First-principles data

| crystal | space group | case | theory | result |
|---|---|---|---|---|
| Fe2Co3Cu3 | P4mm | +3.6% biaxial strain in the (001) plane, other dimensions held | PBE | magnetization M 1.30 μB/atom |
| GaAlBN3 | P3m1 | - | PBEsol | hole conductivity effective mass (directional harmonic mean) 0.565 m₀ |